## gamma-Ge3N4, V_{Ge}× center (6-fold site), 28-atom cell
PBE results
remark: doubtful: the moment doesn't fit the electron count, so bands are partly filled on this k-mesh
net magnetic moment of the simulation cell (spin only): 0.917 μ_B
largest on-site spin moment: 0.099 μ_B

## BaSrTiSnO6 [I-4], Sb_{Ti} center, 1 in 4
PW91 results
remark: doubtful: the moment doesn't fit the electron count, so bands are partly filled on this k-mesh
net magnetic moment of the simulation cell (spin only): 0.765 μ_B
largest on-site spin moment: 0.151 μ_B

## CdZnSe2 [R3m], Au_{Cd} center, 1 in 7
LDA results
remark: doubtful
net magnetic moment of the simulation cell (spin only): 0.003 μ_B
largest on-site spin moment: 0.001 μ_B

## alpha-Si3N4, C_{N} center (site 4 of 4), 1 in 16
PBE results
net magnetic moment of the simulation cell (spin only): 0.999 μ_B
largest on-site spin moment: 0.363 μ_B

## Cs2CdPbF6 [Fm-3m], V_{Cs}× center, 40-atom cell
LDA results
remark: doubtful
net magnetic moment of the simulation cell (spin only): 0.230 μ_B
largest on-site spin moment: 0.022 μ_B

## NaH6TeO6F [R3], V_{H}× center (site 1 of 2), 30-atom cell
LDA results
net magnetic moment of the simulation cell (spin only): 1 μ_B
largest on-site spin moment: 0.552 μ_B

## RbO3Cl [R3m], Sr substituting for Rb, 14.3% Sr
PBEsol results
net magnetic moment of the simulation cell (spin only): 1 μ_B
largest on-site spin moment: 0.072 μ_B

## Al4BAs5 [Cm], V_{As}× center (site 3 of 5), 30-atom cell
r²SCAN results
net magnetic moment of the simulation cell (spin only): 1 μ_B
largest on-site spin moment: 0.050 μ_B

## Mg5ZnO6 [C2/m], N substituting for O (next to 5 Mg and 1 Zn), 1 in 12
PBEsol results
net magnetic moment of the simulation cell (spin only): 1 μ_B
largest on-site spin moment: 0.602 μ_B

## Ga2SeS, V_{Ga}× center (next to 1 Ga and 3 Se) in a sheet, 36-atom cell
PBE results
remark: doubtful
net magnetic moment of the simulation cell (spin only): 1 μ_B

## sinoite (Si2N2O), B_{Si} center, 1 in 12
MS2 results
net magnetic moment of the simulation cell (spin only): 1 μ_B
largest on-site spin moment: 0.317 μ_B

## SnSi5C6 [P3m1], V_{Sn}× center, 48-atom cell
PBEsol results
remark: doubtful: the moment doesn't fit the electron count, so bands are partly filled on this k-mesh
net magnetic moment of the simulation cell (spin only): 1.028 μ_B
largest on-site spin moment: 0.335 μ_B

## HgZnSSe [R3m], V_{Zn}× center (next to 4 S), 48-atom cell
r²SCAN results
remark: doubtful: the moment doesn't fit the electron count, so bands are partly filled on this k-mesh
net magnetic moment of the simulation cell (spin only): 0.507 μ_B
largest on-site spin moment: 0.048 μ_B

## CoAl2O4 spinel, V_{Co}× center, 28-atom cell
AM05 results
net magnetic moment of the simulation cell (spin only): 3.049 μ_B
largest on-site spin moment: 2.791 μ_B

## graphite (C) [P63/mmc], O_{i}× center, 36-atom cell
SCC-DFTB+LJ (tight binding) results
net magnetic moment of the simulation cell (spin only): 0.000 μ_B
largest on-site spin moment: 0.000 μ_B

## HfSn2S5Se [P3m1], P_{Se} center, 1 in 4
r²SCAN results
remark: doubtful: the moment doesn't fit the electron count, so bands are partly filled on this k-mesh
net magnetic moment of the simulation cell (spin only): 0.778 μ_B
largest on-site spin moment: 0.240 μ_B